Computed values

Within r2SCAN+rVV10, the band of the antisymmetric deformation of CH3 bonded to O (6 modes per cell) at the reacting site before the step O-Hf(OMe)3* → O-HfH(OMe)2* + H2C=O (earlier: Hf(OMe)4 monomer binds at O-H and loses OMe as MeOH) on α-cristobalite SiO2(101) with 4.9 single silanols per nm² (1.6 nm² cell) (remark: such values missed their lab check in r2SCAN+rVV10) is found to have a harmonic frequency ω of the band's lowest-frequency mode of 1485 cm^-1 and a maximum harmonic wavenumber among the band's modes of 1490 cm^-1.